DFT results

DFT (PBEsol) predicts that HfAu (P4/nmm, #129) (lattice parameters set to TaAu values) (remark: doubtful) has a mean Fermi velocity of 3.927 10⁵ m/s.

MS-B86bl predicts that LiGa2Ge (P4/mmm, #123) (remark: doubtful) has a mean Fermi velocity of 12.94 10⁵ m/s.